ZrSi₂ (zirconium disilicide) in C2/c, monoclinic, Bi substitutional on Si (next to 4 Si and 4 Zr), 1-in-20 replacement | hybrid DFT (HSE06) | density of states within about 0.4 eV of the Fermi level: 0.276 states/eV per atom
Y₈PtGe₃Te₄ in R3̄m, rhombohedral, neutral Ge vacancy defect, supercell of 32 atoms | BEEF-vdW | density of states within about 0.4 eV of the Fermi level: 0.523 states/eV per atom
MgIrAgIn in F4̄3m, cubic, neutral Ir vacancy defect, supercell of 32 atoms | DFT-PBEsol | density of states within about 0.4 eV of the Fermi level: 0.359 states/eV per atom
Cu3Pd3In2SnSb in Pm | optB86b-vdW | density of states within about 0.4 eV of the Fermi level: 0.315 states/eV per atom
Y25Sb5Se18Cl2 in P1, far pair | DFT (LDA) | density of states within about 0.4 eV of the Fermi level: 0.500 states/eV per atom
Nb₁₄VPt in P4/mmm, tetragonal | DFT-PBEsol | density of states within about 0.4 eV of the Fermi level: 1.046 states/eV per atom
VPd in Pnma, orthorhombic | DFT-PBEsol | density of states within about 0.4 eV of the Fermi level: 1.263 states/eV per atom
CaPd₃Bi in Imma, orthorhombic, neutral antisite Bi on the Ca sublattice, supercell of 30 atoms | HSEsol | density of states within about 0.4 eV of the Fermi level: 0.315 states/eV per atom
Ba₄Cu₂O₄IClBr₂ in Amm2, orthorhombic | mTASK | density of states within about 0.4 eV of the Fermi level: 0.129 states/eV per atom
ScAg2Sb in P4/mmm, Hf substituting for Sc, 1 in 8 | DFT-PBEsol | density of states within about 0.4 eV of the Fermi level: 0.335 states/eV per atom
Mn₁₃Si₃ in Pm3̄m, cubic, neutral antisite Si on the Mn sublattice (site 2 of 4), supercell of 32 atoms | DFT-PBEsol | density of states within about 0.4 eV of the Fermi level: 1.058 states/eV per atom | spin polarisation near the Fermi level: 48.73 % | net spin moment of the cell: 11.09 μB | largest spin moment on one atom: 2.110 μB
SrMg₆Ge₂ in P4/mmm, tetragonal, Ga substitutional on Ge, 1-in-8 replacement | hybrid DFT (HSE06) | density of states within about 0.4 eV of the Fermi level: 0.284 states/eV per atom